First-principles data

We ran DFT (PBEsol) on a (110) slab of Na3Ir4Ge4 (sodium iridium germanide) (I-43m) and found that its surface energy is 1.18 J/m2.

We ran r²SCAN+rVV10 on SmMoO4Cl (C2/m) and found that its formation energy is -2.76 eV/atom.

When the (001) surface of Hf3MnN (Cmcm) is calculated with r2SCAN meta-GGA, the surface energy is 1.95 J/m2.

When chalcopyrite copper gallium telluride (I-42d) is calculated with an optimally tuned hybrid (PBE-based), the tuned share of exact exchange at short range is 27.7 % and the spread of the Wannier function that it's tuned on is 6.95 Å².

When SrTiSi2O7 (Cmcm) is calculated with HSE06 hybrid DFT, the volume is 12.6 Å³/atom.

When ordered AlAs0.5P0.5 (P-4m2) is calculated with r²SCAN+rVV10, the volume is 21.5 Å³/atom.

We ran r²SCAN+rVV10 on LuBiTe3 (R3m) and found that its volume is 33.8 Å³/atom.

We ran r2SCAN meta-GGA on the (116) surface of TaNi2Al5 (I4/mmm) (no spin) and found that its surface energy is 1.76 J/m2.

We ran HSE06 hybrid DFT on CuSbS3 (R-3) and found that its calculated least direct gap is 1.20 eV, its calculated band gap with spin-orbit coupling is 1.17 eV, its density is 4.04 g/cm³ and its energy above competing phases is 56 meV/atom.

When DyPd4P2 (dysprosium palladium phosphide) (P42/mnm) is calculated with r2SCAN meta-GGA (remark: 4f levels left out), the calculated band gap is 0.00 eV.

We ran r²SCAN+rVV10 on the (110) surface of Be2TeSe (I-42d) and found that its surface energy is 0.62 J/m2.

When Cd3In2S6 (cadmium indium sulfide) (P3m1) is calculated with r²SCAN+rVV10, the density is 4.70 g/cm³, the energy above competing phases is 87 meV/atom and the cohesive energy is 3.24 eV/atom.

When sodium metathioborate (R-3c) is calculated with r2SCAN meta-GGA, the formation energy is -0.92 eV/atom.

When a (116) slab of Hf-Ni-Al compound HfNi2Al5 (I4/mmm) (no spin) is calculated with r2SCAN meta-GGA, the surface energy is 1.84 J/m2.

When parkerite-type Pd3Bi2Se2 is calculated with r2SCAN meta-GGA, the density is 9.52 g/cm³, the energy above competing phases is -1 meV/atom, the cohesive energy is 3.51 eV/atom and the states at Fermi level is 0.28 per eV per atom.

When Y16Hf15AsO56 (R-3m) is calculated with r2SCAN meta-GGA, the volume is 12.9 Å³/atom.